crystal, space group, system, theory, remark, result
α-cristobalite SiO₂(101) with 4.9 Q³ silanols/nm², -, "Sb atom (in ClSb; bonded to Cl, and to O of the surface) of the adsorbed product of the step O-SbCl2* + H → O-SbCl* + HCl (earlier: SbCl3 binds at O-H and loses Cl as HCl), at a coverage of 0.61/nm²", HSE06 ΔSCF on r2SCAN+rVV10 geometries, "its lab check passed, but had no case like this; its calibration, in a metal, may not carry over; the product may have lower forms; less sure, as electrons probably drifted into a level that the hole pulls down; about the mean of a spin-split line", binding energy Eb of the antimony 3d5/2 level with respect to the vacuum level of the surface without adsorbates (calibrated to one measured line) 536.40 eV
ordered Mg₀.₅Zn₀.₅Se, No. 115, "Au interstitial (Auᵢ), chemically ordered alloy", DD-RSH-CAM, a lower state may be missing; this method missed its lab check, highest thermodynamically stable charge state 1 e; lowest charge state that is stable -1 e